Within HSE06 (partly with r²SCAN force constants) + T-matrix and Boltzmann transport, the As(In) defect in ZnInGaO4 (indium gallium zinc oxide) (#160) (ordered approximant, 1e20 defects/cc, each with charge +2, excl. free-carrier scattering, directional avg.) (remark: the same calculation in r2SCAN missed its lab check on dopants that give free carriers; the real, disordered material conducts heat much less well) is found to have a phonon thermal conductivity at 300 K with the defect's mass mismatch but unchanged force constants of 24.8 W/mK.